r2SCAN-D4//ωB97X-D3(BJ) predicts that the gas-phase dissociative ionization e⁻ + IrCp(CO)(PMe3) → IrCp(PMe3)⁺ + CO + 2 e⁻ (remark: not checked against measurements) has a thermodynamic threshold (T = 0 K) of 9.20 eV.
B2GP-PLYP-D3(BJ)//ωB97X-D3(BJ) gives the electron-induced heterolytic cleavage HfF4 → HfF3⁺ + F⁻ in the gas phase (remark: not checked against measurements) a thermodynamic threshold (T = 0 K) of 11.62 eV.
CCSD(T)//ωB97X-D3(BJ) gives gas-phase dissociative attachment (e + HfCl(OH) → OH + HfCl⁻) (remark: not checked against measurements; the spin-orbit correction may lower a closed shell slightly too much) a thermodynamic threshold (T = 0 K) of 5.44 eV.
B2GP-PLYP-D3(BJ)//ωB97X-D3(BJ) gives the gas-phase dissociative electron attachment e⁻ + InMe(vinyl) → In(vinyl)⁻ + CH3 (remark: not checked against measurements) a thermodynamic threshold (T = 0 K) of 0.76 eV.
B2GP-PLYP-D3(BJ)//ωB97X-D3(BJ) gives the gas-phase ion-pair formation e⁻ + Al(OH) → Al⁺ + OH⁻ + e⁻ (remark: not checked against measurements) a thermodynamic threshold (T = 0 K) of 9.72 eV.
CCSD(T)//ωB97X-D3(BJ) predicts that the gas-phase dissociative electron attachment e⁻ + ScH(vinyl)2 → ScH(vinyl) + C2H3⁻ (remark: not checked against measurements) has a thermodynamic threshold (T = 0 K) of 3.05 eV.
ωB97M-V//ωB97X-D3(BJ) gives I⁻ production by DEA to gas-phase CH2BrI with CH2Br as the neutral fragment (remark: not checked against measurements) a thermodynamic threshold (T = 0 K) of -0.85 eV.
B2GP-PLYP-D3(BJ)//ωB97X-D3(BJ) predicts that the electron-induced heterolytic cleavage SiHCl2Br → SiCl2Br⁺ + H⁻ in the gas phase (remark: not checked against measurements) has a thermodynamic threshold (T = 0 K) of 10.97 eV.
r2SCAN-D4//ωB97X-D3(BJ) predicts that the gas-phase dissociative electron attachment e⁻ + GaEt → Ga + C2H5⁻ (remark: not checked against measurements) has a thermodynamic threshold (T = 0 K) of 2.65 eV.
CCSD(T)//ωB97X-D3(BJ) predicts that the gas-phase dissociative ionization e⁻ + EtCHO → CH3CH2CO⁺ + H + 2 e⁻ (parent molecule: propanal) has a thermodynamic threshold (T = 0 K) of 10.53 eV.
r2SCAN-D4//ωB97X-D3(BJ) gives the gas-phase dissociative electron attachment e⁻ + Mo(MeCp)(CO)2(NO) → Mo(MeCp)(CO)2 + NO⁻ (remark: not checked against measurements) a thermodynamic threshold (T = 0 K) of 3.49 eV.
ωB97M-V//ωB97X-D3(BJ) gives dissociative electron attachment to gas-phase TaCl3I yielding TaCl3⁻ + I (remark: not checked against measurements; a ground state's spin is unsure) a thermodynamic threshold (T = 0 K) of 1.47 eV.
PBE0-D3(BJ)//ωB97X-D3(BJ) predicts that electron-impact ion-pair formation from gas-phase Co(CO)2(NO)(OH2) yielding Co(CO)2(OH2)⁺ and NO⁻ (remark: not checked against measurements) has a thermodynamic threshold (T = 0 K) of 7.76 eV.
B2GP-PLYP-D3(BJ)//ωB97X-D3(BJ) gives the gas-phase dissociative electron attachment e⁻ + GaH2(OMe) → GaH2 + OCH3⁻ (remark: not checked against measurements) a thermodynamic threshold (T = 0 K) of 2.58 eV.
PBE0-D3(BJ)//ωB97X-D3(BJ) gives the gas-phase dissociative ionization e⁻ + SeMe(SiH3) → SeMe + SiH3⁺ + 2 e⁻ (remark: not checked against measurements) a thermodynamic threshold (T = 0 K) of 11.29 eV.
PBE0-D3(BJ)//ωB97X-D3(BJ) gives dissociative ionization of gaseous CH2OH into HOCH + H⁺ + 2 e⁻ by electron impact (parent molecule: hydroxymethyl radical) (remark: not checked against measurements) a thermodynamic threshold (T = 0 K) of 17.30 eV.